Crystal, Symmetry, System, Functional, Remark, Substitution energy [eV]
delta-WN, P-6m2, "Y substituting for W, 1 in 18", DFT-PBEsol, -, -2.7
RhPd2Cu5, "Fmmm, no. 69", "platinum on the rhodium site, 1 in every 4 substituted", MACE-MPA-0 (machine-learned potential), -, -0.7
In5Al3PSb7, Pm, "Sn substituting for Sb (site 4 of 7), 1 in 14", mBEEF, doubtful: it includes the strain energy of another functional's geometry, 1.0
In4AlN5, "I-4m2, no. 119", "carbon on the nitrogen site (site 3 of 3), 1 in every 25 substituted", DFT (r2SCAN), -, 3.6
Zn3S2Se, "P-4m2, no. 115", "phosphorus on the sulfur site (site 2 of 2), 1 in every 16 substituted", hybrid DFT (HSE06), doubtful: it includes the strain energy of another functional's geometry, 3.0
Sc3S4, "P-1, no. 2", "tellurium on the sulfur site (5-fold site), 1 in every 16 substituted", MACE-MPA-0 (machine-learned potential), -, 1.8
NbRh2Pt, "P4/mmm, no. 123", "titanium on the niobium site, 1 in every 8 substituted", PET-OMAD-S (machine-learned potential), -, -0.7
wolframite-type ScNbO4, "P2/c, no. 13", "calcium on the scandium site, 1 in every 4 substituted", DFT-PBEsol, -, 3.8
Cu4InSb, "F-43m, no. 216", "germanium on the antimony site, 1 in every 4 substituted", DFT-PBEsol, doubtful, -0.1
SrTa4O11, P6322, "Si substituting for O (site 3 of 3), 1 in 22", hybrid DFT (HSE06), -, 8.4
ZrVCu2Ge4, P4mm, "In substituting for Ge (next to 4 Cu and 4 V), 1 in 16", DFT-PBEsol, -, 0.7
CaAg2O4, I41/a, "Pd substituting for Ag, 1 in 8", DFT (LDA), doubtful: it includes the strain energy of another functional's geometry, -0.4
AuGaSe2, "P42/m, no. 84", "iodine on the selenium site, 1 in every 16 substituted", AM05, doubtful: it includes the strain energy of another functional's geometry, 1.2
Hf2TaS4Se2, "P-1, no. 2", "antimony on the selenium site, 1 in every 8 substituted", r2SCAN+D3(BJ), -, 2.6
LiMgH3, R-3, "Co substituting for Li, 1 in 8", SevenNet-l3i5 (machine-learned potential), -, 0.8
SiO2, "P-1, no. 2", "beryllium on the silicon site (site 1 of 2), 1 in every 12 substituted", MS0, doubtful: it includes the strain energy of another functional's geometry, 5.5
CaCoGa4, P21/m, "Ni substituting for Co, 1 in 4", WC, doubtful: it includes the strain energy of another functional's geometry, -0.5
Ti3Bi, Pm-3n, "Si substituting for Bi, 1 in 8", PET-MAD-S 1.6 (machine-learned potential), -, -1.1
Y2TeSe, P4mm, "I substituting for Te, 1 in 8", SevenNet-0 (machine-learned potential), -, 1.0
HfTi2SiC4, "P3m1, no. 156", "zirconium on the titanium site (site 1 of 2), 1 in every 8 substituted", TM, doubtful: it includes the strain energy of another functional's geometry, 0.2
In2Ga5P6As, "P1, no. 1", "aluminum on the indium site (next to 2 As and 2 P), 1 in every 4 substituted", DFT-PBEsol, -, -0.8
Sr3Fe2O7, "I4/mmm, no. 139", "nitrogen on the oxygen site (site 1 of 3), 1 in every 28 substituted", DFT (r2SCAN), -, 4.5
Ni6In2C, "P4/mmm, no. 123", "nitrogen on the carbon site, 1 in every 4 substituted", r2SCAN+rVV10, doubtful: it includes the strain energy of another functional's geometry, -0.2
PdAuSn4, "P4/mmm, no. 123", "indium on the tin site, 1 in every 16 substituted", DFT (r2SCAN), -, -0.4